Simulation summary

crystal, symmetry, system, functional, result
Pt2NiCuAl5(11-20) surface, "P3m1, No. 156", 6.1 Å thick, r2SCAN, work function 4.64 eV
SrRuO3, "Imma, No. 74", "F incorporated on the O sublattice (F_O) (5-fold site), 1/18 substitution", r2SCAN, density of states within about 0.4 eV of the Fermi level 0.303 states/eV per atom; spin polarisation near the Fermi level -85.18 %; net spin moment of the cell 11 μB; largest spin moment on one atom 1.109 μB
Li2Cu2SeTe, "P4mm, No. 99", "As incorporated on the Te sublattice (As_Te), 1/4 substitution", r2SCAN, lattice constant a 3.980 Å; lattice constant c 6.442 Å; mean distance from the doped site to its 9 nearest neighbours 2.613 Å; change in volume per atom -2.783 %
Al2GaP2As(11-20) surface, "P3m1, No. 156", 5.9 Å thick, PBEsol+D3(BJ), ionization potential 5.38 eV
antifluorite K2S, -, "Se incorporated on the S sublattice (Se_S), 1/8 substitution", PBE, theoretical widest gap near the Fermi level 2.321 eV; theoretical gap between filled and empty levels 2.321 eV
TiSi(010) surface, "Cmmm, No. 65", 8.4 Å thick, LDA, density of states within about 0.2 eV of the Fermi level 0.891 states/eV per atom
ordered In0.5Ga0.5Se, "P-3m1, No. 164", -, MACE-MPA-0+D3(BJ) (machine-learned potential), bulk modulus 34 GPa
ordered Hf0.5Zr0.5Si(010) surface, "P2_1/c, No. 14", 13.8 Å thick, PBEsol, mean distance to the nearest neighbour 2.554 Å; distance between the film's outermost nuclei 12.24 Å; shortest distance between two atoms 2.413 Å